Simulation summary

According to DFT (r2SCAN), interstitial H paired with interstitial N in elemental rhodium (Rh) (Fm$\bar{3}$m) (108-site supercell) has a H-N distance (in the most stable configuration found) of 4.66 Å.
According to ωB97X-D3(BJ), the gas-phase reaction Ru(chd)(CO)2 + cyclo[NHSiH2NHSiH2] → RuH(cyclo[NSiH2NHSiH2])(chd)(CO)2 (second reactant: a molecular model of a silazane ring of two Si; surface modeled: silicon nitride; chd: 1,3-cyclohexadiene) has a H-N distance (broken bond, in the product) of 2.44 Å, a Ru-H Mayer bond order (new bond in the product) of 0.88 and a Ru-N Mayer bond order (new bond in the product) of 0.57.
According to ωB97X-D3(BJ), the gas-phase reaction MoH2Cp2 + cyclo[NHSiH2NHSiH2] → MoH(cyclo[NSiH2NHSiH2])Cp2 + H2 (second reactant: a molecular model of a silazane ring of two Si; surface modeled: silicon nitride) (remark: a structure keeps a stray imaginary mode) has a H-N distance (reacting bond in the second reactant) of 1.00 Å and a H-N Mayer bond order (reacting bond in the second reactant) of 0.96.
At the ωB97X-D3(BJ) level, the reactant complex of the gas-phase protolysis Sc(Me-amd)Cp2 + CH3OH → Sc(CH3O)Cp2 + HMe-amd (singlet; HMe-amd: N,N'-dimethylacetamidine, Me-amd: N,N'-dimethylacetamidinate) shows a H-N distance (bond that the reaction forms) of 2.03 Å and a H-N Mayer bond order (bond that the reaction forms) of 0.00.
According to ωB97X-D3(BJ), the transition state of the gas-phase protolysis Mo(N(CH3)2)4 + (CH3)2NNH2 → Mo(CH3N(CH3)NH)(N(CH3)2)3 + HN(CH3)2 (singlet path) has a H-N distance (forming bond) of 1.22 Å and a H-N Mayer bond order (forming bond) of 0.53.